DFT results

r2SCAN on HSE06 geometries gives a vanadium dopant on a Mg site in magnesia (MgO) (charge +1, spin 1, about D4h symmetry, nucleus: O with 1 V at 2.08 Å and 5 Mg at 2.11 to 2.14 Å, 2.08 Å from the atom with the most spin, mean of 2 alike) a quadrupole coupling eQVzz/h of ¹⁷O of -1.45 MHz and a net spin on the atom (in its Voronoi cell) of 0.046 electrons.
r2SCAN molecular dynamics gives the recoil ejection of Cl from the surface of Si(111), with one H on each top Si atom, then modified (added HCl: 2.6 per nm²) (kick along the outward normal to the Cl atom, which has 1 Cl-Si bond to the surface and is outermost, 1.15 nm² cell at 0 K, one trajectory after a recoil of 3.997 eV, the departing fragment being the kicked atoms with any ligands that hung on them, less any that have broken away) a kinetic energy of the departing fragment along the normal (at 12.9 fs) of 3.43 eV, a kinetic energy of the departing fragment along the normal (at 23.67 fs) of 2.55 eV, a kinetic energy of the departing fragment along the normal (at 39.07 fs) of 1.37 eV, a kinetic energy of the departing fragment along the normal (at 65.47 fs) of 0.32 eV, a kinetic energy of the departing fragment along the normal (at 98.47 fs) of 0.29 eV and a kinetic energy of the departing fragment along the normal (at 212.87 fs) of 0.15 eV.
HSE06 predicts that a pair made of a Cd dopant on a Ga site and a Mn dopant on a Ga site in gallium(III) nitride (GaN) (charge -1, spin 2, about Cs symmetry, nucleus: Cd with 4 N at 2.17 to 2.22 Å, part of the defect, 3.1 Å from the atom with the most spin) (remark: the isotropic part lacks core polarization) has a principal ¹¹¹Cd hyperfine value (smallest in size) of -13.6 MHz, a principal ¹¹¹Cd hyperfine value (middle in size) of -14.3 MHz and a principal ¹¹¹Cd hyperfine value (largest in size) of -15.0 MHz.
r2SCAN+rVV10 predicts that an orthorhombic (Pca2_1) Hf0.5Zr0.5O2(001) ferroelectric capacitor with W(110) electrodes at zero bias (8 cation planes thick, ordered alloy, bcc W strained to fit the film, abrupt single-domain model, polarization counted from cubic fluorite, polarized from bottom to top, with one added H atom in the top electrode, one per 79 Å², neutral cell) (remark: not checked against measurements) has a formation energy of the added H (relative to H2 at 0 K, uncorrected) of 0.40 eV, a number of electrons that the defect gives the bottom electrode's own atoms (Bader) of -0.01, a number of electrons that the defect gives the top electrode's own atoms (Bader) of -0.46, a Bader charge of the added H of -0.48 e and a depth of the added H past the electrode's first metal plane of 0.96 Å.
rev-vdW-DF2 on r2SCAN+rVV10 geometries gives the reaction Ge-Se + HF → Ge-F + H-Se of one molecule with one Ge-Se bond in amorphous GeSe2 (at one 2.56 Å bond picked for a low transition state, with the attacked Ge bonded to 2 Se, and the leaving Se to 2 Ge at an angle of 111° to the bond) (remark: the same calculation in r2SCAN+rVV10 missed its lab check on reaction energies; a learned potential made the glass) a reaction energy (from the free gas and the empty glass, negative if favourable) of -0.14 eV.
PBEsol gives the band of the symmetric N-C stretch of CH3 bonded to N (the lower in wavenumber of 2 such; one mode per cell) at the reacting site after the step Hf(NMe2)4 → Hf(NMe2)3* + NMe2* on bare AlN(10-10) (0.9 nm² cell) (remark: the product may have lower forms) a mean length of the stretching bonds of 1.471 Å.
r2SCAN+rVV10 gives a single Sb adatom on clean NiSi(010) (Pnma setting with b as the shortest axis) (remark: not checked against measurements; probably depends on the cell's size; the thin slab distorts; the surface is metastable, as it has a lower form) an adsorption energy from the free atom (negative if bound) of -3.848 eV.
PBE0-D3(BJ)/SMD//B3LYP-D4 gives the aqueous reaction H3PO4 + H8O7Si5 (SMILES O[Si]12O[SiH2]O[SiH](O[SiH2]O1)O[SiH2]O2) → H2O + H9O10PSi5 (SMILES O=P(O)(O)O[Si]12O[SiH2]O[SiH](O[SiH2]O1)O[SiH2]O2) (un-ionized molecules at 1 M in pure water, without explicit solvation) (remark: checked against only a few measurements) a Gibbs energy of reaction at 25 °C of 15.1 kJ/mol.